First-principles data

According to ωB97M-V//ωB97X-D3(BJ), the gas-phase dissociation PF4⁺ → PF3 + F⁺ (remark: not checked against measurements) has a dissociation energy D_0 of 12.17 eV.

According to ωB97M-V//ωB97X-D3(BJ), the gas-phase dissociation Fe(dmbd)(CO)2⁺ → Fe(CO)2⁺ + dmbd (dmbd: 2,3-dimethylbutadiene) (remark: not checked against measurements; a ground state's spin is unsure) has a dissociation energy D_0 of 1.80 eV.

At the ωB97M-V//ωB97X-D3(BJ) level, the gas-phase dissociation Zr(tBu)Cl3⁺ → Zr(tBu)Cl2 + Cl⁺ (remark: not checked against measurements) shows a dissociation energy D_0 of 9.90 eV.

At the ωB97M-V//ωB97X-D3(BJ) level, the gas-phase dissociation Y(EtCp)2⁻ → Y(EtCp) + EtCp⁻ (remark: not checked against measurements; spin-contaminated; a ground state's spin is unsure) shows a dissociation energy D_0 of 2.68 eV.

At the ωB97M-V//ωB97X-D3(BJ) level, the gas-phase dissociation CuCp(C2H4)⁺ → Cu(C2H4) + Cp⁺ (remark: not checked against measurements) shows a dissociation energy D_0 of 4.78 eV.

At the ωB97M-V//ωB97X-D3(BJ) level, the gas-phase dissociation SnMe3(dmae)⁻ → SnMe3 + dmae⁻ (dmae: 2-dimethylaminoethoxo) (remark: not checked against measurements; the ion is at best metastable; a dipole-bound anion wouldn't show in this basis) shows a dissociation energy D_0 of 1.44 eV.

At the ωB97M-V//ωB97X-D3(BJ) level, the gas-phase dissociation Si(nBu)F3⁻ → SiF3⁻ + nBu (remark: not checked against measurements; the ion is at best metastable; a dipole-bound anion wouldn't show in this basis) shows a dissociation energy D_0 of 0.81 eV.

According to ωB97M-V//ωB97X-D3(BJ), the gas-phase dissociation IrO(OH)⁻ → Ir(OH)⁻ + O (remark: not checked against measurements; a ground state's spin is unsure) has a dissociation energy D_0 of 6.35 eV.

According to ωB97M-V//ωB97X-D3(BJ), the gas-phase dissociation Ir(MeCp)(cod)⁻ → Ir(cod) + MeCp⁻ (cod: 1,5-cyclooctadiene) (remark: not checked against measurements; the ion is at best metastable) has a dissociation energy D_0 of 2.67 eV.

At the ωB97M-V//ωB97X-D3(BJ) level, the gas-phase dissociation AuMe(NH3)⁺ → AuMe + NH3⁺ (remark: not checked against measurements) shows a dissociation energy D_0 of 3.15 eV.

At the ωB97M-V//ωB97X-D3(BJ) level, the gas-phase dissociation SiH3Et⁺ → SiH2Et + H⁺ (remark: not checked against measurements) shows a dissociation energy D_0 of 7.68 eV.

According to ωB97M-V//ωB97X-D3(BJ), the gas-phase formation of OH⁺ from Mg(OH)⁺ by elimination of atomic Mg (remark: not checked against measurements) has a dissociation energy D_0 of 8.49 eV.

At the ωB97M-V//ωB97X-D3(BJ) level, the gas-phase dissociation SiH3(Me-amd)⁻ → SiH3 + Me-amd⁻ (Me-amd: N,N'-dimethylacetamidinato) (remark: not checked against measurements; the ion is at best metastable; a dipole-bound anion wouldn't show in this basis) shows a dissociation energy D_0 of 1.52 eV.

According to ωB97M-V//ωB97X-D3(BJ), the gas-phase dissociation Ti(NH2)2⁺ → Ti(NH2) + NH2⁺ (remark: not checked against measurements) has a dissociation energy D_0 of 8.82 eV.

At the ωB97M-V//ωB97X-D3(BJ) level, the gas-phase dissociation C5F10O⁻ → i-C3F7 + CF3CO⁻ (parent molecule: perfluoro(3-methyl-2-butanone)) (remark: not checked against measurements) shows a dissociation energy D_0 of 3.23 eV.

At the ωB97M-V//ωB97X-D3(BJ) level, the gas-phase dissociation Si(OEt)3⁺ → Si(OEt)2 + OEt⁺ (rearranged) (remark: not checked against measurements) shows a dissociation energy D_0 of 3.19 eV.

According to ωB97M-V//ωB97X-D3(BJ), the gas-phase release of a singly charged chlorine cation from SiH2ClBr⁺ to form SiH2Br (remark: not checked against measurements) has a dissociation energy D_0 of 7.05 eV.

At the ωB97M-V//ωB97X-D3(BJ) level, BiBr⁻(g) → Bi⁻(g) + Br(g) (remark: not checked against measurements) shows a dissociation energy D_0 of 3.24 eV.

At the ωB97M-V//ωB97X-D3(BJ) level, the gas-phase dissociation tBuNHNH2⁺ → NHtBu⁺ (rearranged) + NH2 (parent molecule: tert-butylhydrazine) (remark: not checked against measurements) shows a dissociation energy D_0 of 0.45 eV.

According to ωB97M-V//ωB97X-D3(BJ), the gas-phase dissociation MoSCl2⁻ → MoSCl⁻ + Cl (remark: not checked against measurements) has a dissociation energy D_0 of 4.64 eV.

At the ωB97M-V//ωB97X-D3(BJ) level, the dissociation of gaseous Nb(OH)2⁻ into Nb(OH)⁻ and OH (remark: not checked against measurements) shows a dissociation energy D_0 of 5.28 eV.

According to ωB97M-V//ωB97X-D3(BJ), the dissociation of gaseous InF(NH2)2⁻ into InF(NH2)⁻ and NH2 (remark: not checked against measurements) has a dissociation energy D_0 of 1.57 eV.

At the ωB97M-V//ωB97X-D3(BJ) level, gas-phase Rh⁻ loss from Rh(PH3)⁻ with PH3 as the neutral fragment (remark: not checked against measurements; a ground state's spin is unsure; an atom's spin-orbit lowering may be too small; more diffuse functions might bind the anion more) shows a dissociation energy D_0 of 1.04 eV.

According to ωB97M-V//ωB97X-D3(BJ), rearranged CH2FCH2⁺ → C2H3F + H⁺ (gas phase) (parent molecule: 2-fluoroethyl radical) (remark: not checked against measurements) has a dissociation energy D_0 of 7.22 eV.

At the ωB97M-V//ωB97X-D3(BJ) level, the gas-phase dissociation WCl5(SH)⁻ → WCl4(SH) + Cl⁻ (remark: not checked against measurements; far from the other functionals) shows a dissociation energy D_0 of 2.30 eV.

At the ωB97M-V//ωB97X-D3(BJ) level, loss of NH2⁺ from gaseous WO(NH2)2⁺ to leave neutral WO(NH2) (remark: not checked against measurements) shows a dissociation energy D_0 of 8.59 eV.

According to ωB97M-V//ωB97X-D3(BJ), W(CO)3(N2)⁺ formation via neutral loss of CO from W(CO)4(N2)⁺ in the gas phase (remark: not checked against measurements; far from the other functionals) has a dissociation energy D_0 of 1.71 eV.

At the ωB97M-V//ωB97X-D3(BJ) level, the dissociation of gaseous Rh(CO)3⁻ into Rh(CO)2⁻ and CO (remark: not checked against measurements) shows a dissociation energy D_0 of 1.59 eV.

According to ωB97M-V//ωB97X-D3(BJ), the gas-phase dissociation Ru(allyl)(CO)⁻ → Ru(allyl)⁻ + CO (remark: not checked against measurements; unsure, as CCSD(T) disagrees; a ground state's spin is unsure; spin-contaminated; lacks the spin-orbit correction) has a dissociation energy D_0 of 2.53 eV.

At the ωB97M-V//ωB97X-D3(BJ) level, the gas-phase dissociation P(CF3)2⁻ → P(CF3) + CF3⁻ (remark: not checked against measurements) shows a dissociation energy D_0 of 3.88 eV.

At the ωB97M-V//ωB97X-D3(BJ) level, loss of F⁻ from gaseous FeOF⁻ to give FeO (remark: not checked against measurements) shows a dissociation energy D_0 of 4.12 eV.

At the ωB97M-V//ωB97X-D3(BJ) level, CHF2CF2⁺ formation via neutral loss of CHF2 from CHF2CF2CHF2⁺ in the gas phase (parent molecule: 1,1,2,2,3,3-hexafluoropropane) (remark: not checked against measurements) shows a dissociation energy D_0 of 1.33 eV.